Simulation summary

- Ru(0001) with no preadsorbed species, band of the C-C stretch of CH3 bonded to C (2 modes per cell) at the reacting site after the step ZnEt* → Zn* + Et* (earlier: ZnEt2 dissociates at its bond to Et), lateral cell size 1.0 nm²: rev-vdW-DF2 (remark: the product may have lower forms) mean length of the stretching bonds 1.541 Å
- monoclinic P21/c Hf<sub>0.5</sub>Zr<sub>0.5</sub>O<sub>2</sub> with 18.8% cation-site Pr doping and 4.69% of O sites vacant for charge compensation, fully relaxed, single Hf<sub>13</sub>Zr<sub>13</sub>Pr<sub>6</sub>O<sub>61</sub> SQS: r2SCAN+rVV10 mean Born effective charge of Pr 4.13 e, mean Born effective charge of Hf 5.10 e, mean Born effective charge of Zr 5.14 e, mean Born effective charge of O -2.59 e
- OH-terminated amorphous InGaZnO<sub>4</sub> (6.9 OH nm⁻²), reaction OH* + HCOOH → O2CH* + H2O (surface group's replacement), periodic cell with a 1.16 nm² cross section: r2SCAN+rVV10 (remark: not checked against measurements; a more strongly bound state lies off this path; one patch of a glass that a learned potential made; the gas binds more strongly elsewhere, from where a barrier would be higher) adsorption energy before reaction (negative if bound) -1.06 eV
- gaseous Co(CO)(NO)(NCMe)⁻, doublet, rearranged, anion of: (acetonitrile)(carbonyl)(nitrosyl)cobalt: ωB97X-D3(BJ) zero-point energy 1.659 eV
- gas-phase addition of H<sub>2</sub>S to MoO<sub>2</sub>Br<sub>2</sub> to form MoO(OH)(SH)Br<sub>2</sub>: ωB97M-V//ωB97X-D3(BJ) Eckart tunneling factor at the highest transition state (100 °C) 6.5, Eckart tunneling factor at the highest transition state (200 °C) 2.9, Eckart tunneling factor at the highest transition state (300 °C) 2, Eckart tunneling factor at the highest transition state (400 °C) 1.6
- the gas-phase abstraction Zn(C2H5)2 + CH3 → Zn(C2H4)(C2H5) + CH4: transition-state theory with Eckart tunneling on PBE0-D3(BJ)//ωB97X-D3(BJ) log10 of the rate constant in cm³ molecule⁻¹ s⁻¹ (100 °C, high-pressure limit) -15.8, log10 of the rate constant in cm³ molecule⁻¹ s⁻¹ (200 °C, high-pressure limit) -15.3, log10 of the rate constant in cm³ molecule⁻¹ s⁻¹ (300 °C, high-pressure limit) -14.9, log10 of the rate constant in cm³ molecule⁻¹ s⁻¹ (400 °C, high-pressure limit) -14.5
- HfO<sub>2</sub>:(Al,W) in the polar Pca2₁ phase, on 6.25% and 3.12% of cation sites respectively, fully relaxed, single Hf<sub>29</sub>Al<sub>2</sub>WO<sub>64</sub> SQS: r2SCAN+rVV10 (remark: not checked against measurements) lattice constant a 5.237 Å, lattice constant b 4.983 Å, lattice constant c 5.024 Å
- gas-phase oxidative addition MoHCp(CO)2 + CH3CH2I → MoH(C2H5)CpI(CO)2: transition-state theory with Eckart tunneling on PW6B95-D3(BJ)//ωB97X-D3(BJ) (remark: the same calculation in ωB97M-V missed its lab check on rates; may be far slower at low pressure; backside and radical paths weren't searched) log10 of the rate constant in cm³ molecule⁻¹ s⁻¹ (100 °C, high-pressure limit) -18.3, log10 of the rate constant in cm³ molecule⁻¹ s⁻¹ (200 °C, high-pressure limit) -17.7, log10 of the rate constant in cm³ molecule⁻¹ s⁻¹ (300 °C, high-pressure limit) -17.3, log10 of the rate constant in cm³ molecule⁻¹ s⁻¹ (400 °C, high-pressure limit) -17.0